Simulation summary

Calculations on a (001)-oriented ferroelectric KNbO3 film (P4mm) sandwiched between short-circuited VN(001) electrodes (17 cation planes thick, ending in KO, rock-salt VN strained to fit the film, started as one domain, polarity named as it started, planes counted from the interface that the polarization points away from) with r2SCAN+rVV10 (remark: not checked against measurements; the film split into two opposed domains, so its polarization and field are only means) yield a mean cation Bader charge in cation plane 7 of 0.83 e, a mean cation Bader charge in cation plane 8 of 2.80 e, a mean cation Bader charge in cation plane 9 of 0.83 e, a mean cation Bader charge in cation plane 10 of 2.79 e, a mean cation Bader charge in cation plane 11 of 0.83 e and a mean cation Bader charge in cation plane 12 of 2.80 e. With r2SCAN+rVV10, we obtain for a shorted capacitor of tetragonal (P4mm) BaTiO3 (001) between Ru(0001) electrodes (11 cation planes thick, ending in BaO, hcp Ru strained to fit the film, single domain, planes counted from the interface that the polarization points away from) (remark: not checked against measurements; an interface reacted) a mean cation Bader charge in cation plane 7 of 1.56 e, a mean cation Bader charge in cation plane 8 of 2.28 e, a mean cation Bader charge in cation plane 9 of 1.57 e, a mean cation Bader charge in cation plane 10 of 2.26 e and a mean cation Bader charge in cation plane 11 of 1.53 e. Calculations on a wurtzite-phase Al0.67Sc0.33N (0001) layer between two grounded Ti-terminated TiN (111) contacts (8 cation planes thick, ordered alloy with zigzag chains of the rarer cation, rock-salt TiN strained to fit the film, abrupt single-domain model, with 1/3 N removed and 1/3 O added for each outermost cation at its top interface, polarized toward the top interface, planes counted from the interface that the polarization points away from) with r2SCAN+rVV10 (remark: not checked against measurements; the electrode is strained by up to 5.6%) yield a mean cation Bader charge in cation plane 7 of 2.23 e and a mean cation Bader charge in cation plane 8 of 1.55 e. With r2SCAN+rVV10, we obtain for an MFM capacitor at V = 0 (film: Pca21 Hf0.5Zr0.5O2 (001), both electrodes: TiN (111) with N termination) (8 cation planes thick, ordered alloy, rock-salt TiN strained to fit the film, abrupt single-domain model, polarization counted from cubic fluorite, with 1/2 O added and 1/2 H added for each outermost cation at its top interface, polarized away from the top interface, planes counted from the interface that the polarization points away from) (remark: not checked against measurements; an electrode reconstructed) a mean cation Bader charge in cation plane 7 of 2.67 e and a mean cation Bader charge in cation plane 8 of 2.60 e.